Simulation summary

Formula	Space group	Case	Theory	Average volume per atom [Å^3/atom]
In3Ga3N2As4	Pm, monoclinic	-	vdW-DF	23.3
Ba2NbTiO6	P4/mmm, tetragonal	-	PBEsol	13.1
Cu3AsSe4	I-42m	-1.5% uniaxial strain along [100]	PET-MAD-S 1.6 (machine-learned potential)	21.3
TiNb4CN4	C2/m	-	PBEsol	10.4